{"compound": "rhombohedral ordered Ga0.8Al0.2N", "space_group": "R-3m", "method": "PBEsol", "volume [Å³/atom]": 9.2}
{"compound": "Mn5Ga3", "space_group": "P63/mcm", "method": "PBE", "magnetic moment [μB/atom]": 1.71}